tetragonal V₂GaS₄ [I4₁/amd, #141], uniaxial strain ∥ [110]: +2% | PBEsol | mean strain normal to the load axis -0.730 %
hexagonal V₂MoSe₆ [P-6m2, #187], uniaxial strain ∥ [11-20]: +1% | PBEsol+DMFT | largest long-lived d-shell local moment in the paramagnetic state 0.608 μB | largest instantaneous d-shell moment m_inst 1.871 μB | ratio of the quasiparticle effective mass to the band mass 1.641
tetragonal Na₃GaI₄ [I4/mmm, #139], ε = +3% along [110], all other strain components zero | r2SCAN | strain energy per atom 2.350 meV/atom | uniaxial normal stress (compression negative) 0.790 GPa
Ni3CuAl6 [P3m1] | r2SCAN | computed energy band gap 0.00 eV
orthorhombic Rh₂Pd₃Pt₃ [C222, #21] | r2SCAN | reflectance R at λ = 589 nm 79.42 % | refractive index n (λ = 589 nm) 1.948 | absorption index k at 589 nm 5.401 | refractive index n (λ = 193 nm) 0.973 | absorption index k at 193 nm 1.636
tetragonal TiNi₄Al₃ [I4/mmm, #139] | MACE-MPA-0 (machine-learned potential) | volume per atom 12.4 Å3/atom
KInS2 [Pna21] | r2SCAN | optical absorption threshold at 10 per micron 3.399 eV | reflectance R at λ = 589 nm 15.43 % | refractive index n (λ = 589 nm) 2.294 | absorption index k at 589 nm 0.000 | refractive index n (λ = 193 nm) 2.082 | absorption index k at 193 nm 1.573
Ni9ZnSb2 [P4/mmm] | SevenNet-0 (machine-learned potential) (remark: without LO-TO splitting) | highest phonon wavenumber at q = 0 (without LO–TO splitting) 236 cm^-1